Simulation summary

DFT-r2SCAN gives La2Co2SnC (lanthanum cobalt tin carbide) (space group Immm, no. 71) an average Bader volume of La of 23.1 Å^3, an average Bader volume of Co of 16.6 Å^3, an average Bader volume of Sn of 28.3 Å^3 and an average Bader volume of C of 13.8 Å^3. DFT-r2SCAN predicts that BaAl4S7 (barium aluminum sulfide) (space group Pmn21, no. 31) has a conduction-band effective mass of 0.52 m_0. DFT-r2SCAN predicts that intermetallic Y5Mg4Ru4 (space group I4/m, no. 87) has an Im ε_inter at ħω = 3 eV of 16 and an Im ε_inter at ħω = 5 eV of 4.4. r2SCAN+U predicts that perovskite NiO3Tl has a valence-band effective DOS at 300 K of 1.5e+19 per cm³, a splitting between the top valence band and the next same-spin band of 0.04 eV and a splitting between the highest spin-up and highest spin-down valence states of 0.58 eV. DFT-r2SCAN predicts that CPTh2 (space group R-3m, no. 166) has a C_abs/V of a small sphere in water (400–700 nm) of 12 μm²/μm³ and a C_abs/V of a small sphere in water (700–1350 nm) of 12 μm²/μm³. DFT-r2SCAN gives intermetallic HfTaPt4 (space group C2/m, no. 12) an unscreened Drude ħω_p of 4.70 eV, a smallest principal Drude plasma energy ħω_p of 3.94 eV, a lowest bulk plasmon energy of 12.06 eV, an αs (opaque sample) of 52 %, a luminous transmittance T_lum for a 10 nm thin film of 29 % and a bandwidth of hyperbolic dispersion of 0.00 eV. r2SCAN+U predicts that Na2Mn(SO4)2·4H2O (space group P21/c, no. 14) has a depth of the opposite-spin VBM below the overall VBM of 1.33 eV and an energy of the other spin channel's band edge above the conduction band minimum of 0.18 eV. DFT-r2SCAN predicts that Pd12ZnBi3 (space group P4/mmm) has an Im ε_inter at ħω = 0.5 eV of 43, an Im ε_inter at ħω = 0.75 eV of 48, an Im ε_inter at ħω = 1 eV of 47, an Im ε_inter at ħω = 1.25 eV of 44, an Im ε_inter at ħω = 1.5 eV of 42 and an Im ε_inter at ħω = 2 eV of 39. DFT-r2SCAN gives Ag6F12Sb (space group R-3, no. 148) a calculated energy band gap of 0.00 eV. DFT-r2SCAN predicts that half-Heusler PdSbY has an energy above the hull (EAH) of 0.0 meV atom⁻¹, a cohesive energy of 4.83 eV/atom, a ρ of 7.41 g/cc and a formation energy with SOC of -1.241 eV/atom. DFT-HSE06 gives K2DyHoO4 (potassium dysprosium holmium oxide) (space group P2/m, no. 10) (remark: 4f levels left out) a calculated smallest direct band-gap energy Eg,dir of 5.55 eV. r2SCAN + SOC gives TlRh(SO4)2 (space group C2/m) a spin splitting ΔEVB of 0.00 meV, a spin-splitting coefficient αVB of 0.00 eV Å, a spin splitting of the conduction band of 0.00 meV and a conduction-band spin-splitting coefficient α of 0.00 eV Å. DFT-r2SCAN gives intermetallic V3CrFe2 (space group P4/mmm, no. 123) a net magnetization of 0.22 T and a spin polarization at the Fermi level of 2 %. DFT-r2SCAN gives Nb6NiC4 (space group Cmcm) an EFG tensor eigenvalue Vzz for Ni of -3.11 ×10²¹ V/m², an asymmetry parameter of the electric field gradient at Ni of 0.36, an unsigned quadrupole coupling constant (QCC) of Ni of 12.2 MHz and a highest zero-field quadrupole resonance frequency of the Ni nuclei of 6.21 MHz. r2SCAN+rVV10 gives Cs2Cd3Te4 (cesium cadmium telluride) (space group Ibam, no. 72) a 44 component of the elastic stiffness tensor in Voigt notation of 11.9 GPa, a 55 component of the elastic stiffness tensor in Voigt notation of 9.7 GPa and a 66 component of the elastic stiffness tensor in Voigt notation of 13.0 GPa. DFT-r2SCAN predicts that intermetallic Ba3Al2Sn2 (space group Immm, no. 71) has a CIELAB lightness L* of 71, a color coordinate a* of 0.00, a b* of -3 and a C* value in CIELAB color space of 3. r2SCAN+rVV10 gives Cl4Fr5H (space group Immm, no. 71) a calculated energy band gap of 2.99 eV. DFT-r2SCAN gives intermetallic ScHf3Ti2 (space group P-62m, no. 189) a formation energy of 0.04 eV/atom. DFT-r2SCAN predicts that Eu-151 Mossbauer data on Pb2EuAl3O8 (lead europium aluminum oxide) (space group Pn-3m, no. 224) has a Eu isomer shift relative to EuF3 of 0.3 mm/s. r2SCAN shifted to the HSE06 gap + SOC predicts that TlLu(CO3)2 (space group C2/c) has an index of refraction at 589 nm for light polarized 28° from the c-axis of 1.73, a b-axis refractive index at 589 nm of 1.86 and an index of refraction at 589 nm along a principal axis tilted 46° from a of 1.88. DFT-HSE06 gives LiTlReBr6 (lithium thallium rhenium bromide) (space group P-31c, no. 163) a calculated smallest direct band-gap energy Eg,dir of 2.50 eV. DFT-r2SCAN gives intermetallic Ta8VGa2 (space group C2/m, no. 12) an Im ε_inter at ħω = 3 eV of 17 and an Im ε_inter at ħω = 5 eV of 14. DFT-r2SCAN predicts that CFe2Pr2Si2 (space group C2/m, no. 12) has a N(EF) of 0.28 per eV per atom. DFT-r2SCAN predicts that intermetallic ZnAl2 (space group I4/mmm, no. 139) has a C_abs/V of a small sphere in water (400–700 nm) of 4.0 μm²/μm³ and a C_abs/V of a small sphere in water (700–1350 nm) of 1.1 μm²/μm³. DFT-r2SCAN predicts that Ag3NbS4 (silver niobium sulfide) (space group Pmn21, no. 31) has a 44 component of the elastic stiffness tensor in Voigt notation of 9.5 GPa, a 55 component of the elastic stiffness tensor in Voigt notation of 8.8 GPa and a 66 component of the elastic stiffness tensor in Voigt notation of 8.0 GPa. DFT-r2SCAN predicts that CO3Ti8 (space group C2/m, no. 12) has a 46 component of the elastic stiffness tensor in Voigt notation of -39.9 GPa. DFT-r2SCAN predicts that intermetallic NbRuPdPt (space group Pmmm, no. 47) has a Nb 4d PDOS at EF (states/eV/Nb atom) of 0.32, a Ru 4d PDOS at EF (states/eV/Ru atom) of 1.19, a Pd 4d PDOS at EF (states/eV/Pd atom) of 0.60 and a Pt 5d PDOS at EF (states/eV/Pt atom) of 0.64. r2SCAN+rVV10 gives BiSnTe2 (bismuth tin telluride) (space group Cmcm, no. 63) a Sn 5p PDOS per atom integrated over occupied states of 2.0, a Te 5s PDOS per atom integrated over occupied states of 1.8, a Te 5s-band center vs. EF (occupied states) of -11.51 eV, a Te 5p PDOS per atom integrated over occupied states of 4.3 and a Te 5p-band center vs. EF (occupied states) of -3.09 eV. r2SCAN+rVV10 gives C18H14Cl4N2O6 (space group P-1, no. 2) a formation energy of -0.35 eV/atom. DFT-r2SCAN predicts that intermetallic BaIn2Sn2 (space group I4/mmm, no. 139) has a Sn 5s PDOS per atom integrated over occupied states of 1.5, a Sn 5s-band center vs. EF (occupied states) of -7.21 eV, a Sn 5p PDOS per atom integrated over occupied states of 2.9 and a Sn 5p-band center vs. EF (occupied states) of -2.90 eV. DFT-HSE06 predicts that Rb2UBr4F2 (space group C2/m) has a max abs(m) in U atomic spheres of 1.59 μB. DFT-r2SCAN gives Zr6IrZn5 (space group Cmmm) an Im ε_inter at ħω = 0.5 eV of 45, an Im ε_inter at ħω = 0.75 eV of 53, an Im ε_inter at ħω = 1 eV of 41, an Im ε_inter at ħω = 1.25 eV of 31, an Im ε_inter at ħω = 1.5 eV of 28 and an Im ε_inter at ħω = 2 eV of 25.